Calculated properties

crystal; symmetry; functional; volume [Å³ per atom]
monoclinic La2RhSn3; Cm, No. 8; r²SCAN; 27
tetragonal Ba8Au5Ge; I-4, No. 82; r²SCAN; 37
KTaS4; C2/c; r2SCAN+rVV10; 26
monoclinic BaAg2GeSe2S2; C2, No. 5; r2SCAN+rVV10; 25
KMgHgCl5; C2/c; r2SCAN+rVV10; 27
monoclinic K3NpSe4; P2/c, No. 13; r2SCAN+rVV10; 31
orthorhombic Mn5ON4; Immm, No. 71; r²SCAN; 9
monoclinic Ca3Al2Sb4; C2/c, No. 15; r2SCAN+rVV10; 29